Task: estimate the r2SCAN result for SrMg2CoH8 (space group P-3m1, No. 164).
Answer: formation energy from the elements -0.39 eV/atom

Q: What does r2SCAN give for Rb2HfO3 (space group Cmcm, No. 63)?
A: The energy separation ΔE to the next valence band is 0.04 eV.

Q: What does r2SCAN+rVV10 give for C12H34Cl2N4O2P2Pt (space group P-1, No. 2)?
A: The calculated band-gap energy is 4.46 eV.

Task: estimate the r2SCAN+rVV10 result for Ga3PTe3 (space group Cm, No. 8).
Answer: Fermi-level DOS including spin-orbit effects 0.005 per eV per atom